VCoNi2Si5 [Imm2], (100) face, 7.6 Å film by DFT-r2SCAN → surface energy 1.79 J/m^2
LaTl5S4 [C2/m], (100) face, 16.6 Å film by OFR2 (remark: doubtful: it includes the strain energy of another functional's geometry) → surface energy 0.13 J/m^2
HfZr2NbN4 [P4/mmm], (110) face, 6.7 Å film by DFT-r2SCAN → surface energy 1.58 J/m^2
Sr6GeN2 [C2/m], (110) surface, 9.5 Å film by rev-vdW-DF2 (remark: doubtful: it includes the strain energy of another functional's geometry) → surface energy 0.47 J/m^2